Calculated properties

Calculations on delafossite ScCuO₂ [R3̄m] with LDA (remark: doubtful: it includes the strain energy of another functional's geometry) yield a ΔEf of -2.7 eV per atom.
Calculations on RbNaPdC₂ [P3m1] with HSE06 yield a mass density of 3.378 g/cm3, an average nearest-neighbour interatomic distance of 2.097 Å, an a-axis lattice constant of 5.078 Å, a length of lattice vector c of 5.259 Å and a ⟨d⟩ from the Na site to its 12 NNs of 3.390 Å.